Simulation summary

compound & symmetry & case & theory & remark & defect formation enthalpy ΔH$_{f}$ [eV] \\
\hline
ScInN$_{2}$ & P4/mmm & neutral scandium monovacancy, 32-atom supercell, elemental reference states & DFT (PBEsol) & doubtful: it includes the strain energy of another functional's geometry & 8.9 \\
PdAl2 & Fm-3m & neutral Al vacancy, 48-atom cell, Al-rich & r2SCAN meta-GGA & doubtful & 2.2 \\
GaAlNP & P3m1 & neutral Al vacancy (next to 3 N), 36-atom cell, from the pure elements & DFT-LDA & doubtful: it includes the strain energy of another functional's geometry & 3.6 \\
Ga$_{3}$Al$_{3}$As$_{5}$Sb & P1 & neutral antimony-on-aluminum antisite (site 2 of 3), 24-atom supercell, elemental reference states & r2SCAN meta-GGA & doubtful & 2.6 \\
NbWCo4 & F-43m & neutral W-on-Nb antisite, 24-atom cell, from the pure elements & DFT (PBEsol) & - & 0.4 \\
2H-CuAlO2 & P63/mmc & neutral Al-on-Cu antisite, 32-atom cell, from the pure elements & MACE-MPA-0 (machine-learned potential) & - & -0.8 \\
Mn2Co21B6 & Fm-3m & neutral Mn-on-Co antisite (14-fold site), 29-atom cell, from the pure elements & DFT (PBEsol) & - & 0.0 \\
VO$_{2}$(R) & - & neutral hydrogen interstitial, 24-atom host supercell, O-rich regime & DFT (PBE) & doubtful: it includes the strain energy of another functional's geometry & -0.1 \\
LaAlO$_{3}$ & I4/mcm & neutral aluminum-on-lanthanum antisite, 40-atom supercell, elemental reference states & MACE-MPA-0+D3(BJ) (machine-learned potential) & - & 5.6 \\
SnGeSi$_{14}$ & Cm & neutral silicon monovacancy (site 10 of 10), 32-atom supercell, elemental reference states & SevenNet-0 (machine-learned potential) & - & 1.2 \\
GaP & R$\bar{3}$m & neutral phosphorus monovacancy, P-rich chemical potentials, 28 atoms per supercell, biaxial ε$_{∥}$ = +0.75% in (0001) & PET-OMat-S (machine-learned potential) & - & 2.3 \\
Hf3ZrTi2N6 & P-1 & neutral N vacancy (next to 3 Hf, 1 Ti and 2 Zr), 24-atom cell, from the pure elements & PET-OMAD-S (machine-learned potential) & - & 3.3 \\